Hf4TiN4 (#87), (0 0 1) surface plane, film 6.8 angstroms in thickness; TM; DOS within ~0.2 eV of EF: 0.408 states/eV per atom
Pt5S3Se6Te (#156); rVV10; DOS within ~0.4 eV of EF: 0.300 states/eV per atom